Simulation summary

* PbTi4O9 (C2): HSE06 mean distance from the Ti site to its first shell of neighbours 1.877 Å
* GaAl6BN8 (P-4m2), +2% (001) biaxial strain: PBEsol (remark: without LO-TO splitting) highest zone-center phonon 807 cm⁻¹